DFT results

With r2SCAN with HSE06 band edges, we obtain for a C vacancy in monoclinic Mg2C3 (magnesium sesquicarbide) [No. 12] (at (0, 0, 0) on Wyckoff site 2a, growth optimized to form this defect) (remark: further charges may be stable) an E_f(q = +2, EF = E_VBM) of -0.50 eV, an E_f(q = +1, EF = E_VBM) of 0.94 eV, an E_f(q = 0, EF = E_VBM) of 2.49 eV, an E_f(q = -1, EF = E_VBM) of 4.32 eV and an E_f(q = -2, EF = E_VBM) of 6.23 eV.
With HSE06, we obtain for a Zr–vacancy defect pair (Zr_Hf–V_Hf) in monoclinic hafnium oxide [No. 14] a metastable (3−/2−) thermodynamic transition level above the valence band edge of 2.23 eV and a metastable (3−/2−) thermodynamic transition level below the conduction band edge of 3.46 eV.
With r²SCAN, we obtain for a dilute Ga solute in SrRuO3 [I4/mcm] (remark: it replaces Ru) a solution energy E_sol at solute saturation of -0.02 eV and a volume change of the host lattice of -2.8 Å³ per solute atom.
With r²SCAN, we obtain for a (110) slab of tetragonal InPd2Th2 [No. 127] (Th termination above 2 In and, on the other side, Pd termination above Th2Pd2) an average surface formation energy of 1.38 J m⁻² and a mean tensile surface stress τ (in-plane average) of 1.4 N/m.
With r2SCAN with HSE06 band edges, we obtain for a S vacancy in tetragonal Ag3S4Sb [No. 121] (defect formation energy minimized over growth conditions) (remark: further charges may be stable) an E_f(q = 0, EF = E_VBM) of 0.58 eV.
With DD-RSH-CAM, we obtain for Si on the Mg site in spinel magnesium orthosilicate a (0/2+) thermodynamic transition level above the valence band edge of 6.39 eV, a (0/2+) thermodynamic transition level below the conduction band edge of 2.80 eV, a (−/0) thermodynamic transition level above the valence band edge of 8.23 eV, a (−/0) thermodynamic transition level below the conduction band edge of 0.95 eV, a (2−/−) thermodynamic transition level above the valence band edge of 8.55 eV and a (2−/−) thermodynamic transition level below the conduction band edge of 0.63 eV.
Calculations on interstitial H in CuZn2InSe4 [I-42m] (in the growth that favours it most) with r2SCAN with HSE06 band edges (remark: further charges may be stable) yield a formation energy (EF = Eg/2) of 1.63 eV.
Calculations on a Eu-on-Tm substitution in double perovskite Ba2NbO6Tm with r2SCAN with HSE06 band edges (remark: 4f levels left out) yield a (+/2+) thermodynamic transition level above the valence band edge of 0.72 eV, a (+/2+) thermodynamic transition level below the conduction band edge of 3.78 eV, a (0/+) thermodynamic transition level above the valence band edge of 1.17 eV, a (0/+) thermodynamic transition level below the conduction band edge of 3.33 eV, a (−/0) thermodynamic transition level above the valence band edge of 3.46 eV and a (−/0) thermodynamic transition level below the conduction band edge of 1.04 eV.